LDA on r2SCAN+rVV10 geometries predicts that an unsupported (-111) nanosheet comprising 6 cationic layers of m-ZrO2 (P21/c) (without passivation, 1 Ce_Zr per 44 Å² cell, dopants in the top cation layer) (remark: not checked against measurements) has a Ce incorporation energy per Ce (fluorite CeO2 in, monoclinic ZrO2 out) of -0.146 eV per Ce and a vacuum-level step change ΔΔE_vac (doped minus undoped, dopant side minus opposite side) of -0.37 eV.